First-principles data

1. NaCa3CeV3O13 [P1, triclinic]: r2SCAN+U calculated direct band gap 2.28 eV
2. Y3AlC3 [Pnma, orthorhombic]: HSE06 calculated direct band gap 0.56 eV, calculated SOC-corrected band gap 0.53 eV
3. RbAl3Sn2As6 [I-4m2, tetragonal]: HSE06 calculated direct band gap 0.26 eV
4. HgW2SeS3 [P2/m]: HSE06 calculated direct band gap 0.61 eV, calculated SOC-corrected band gap 0.37 eV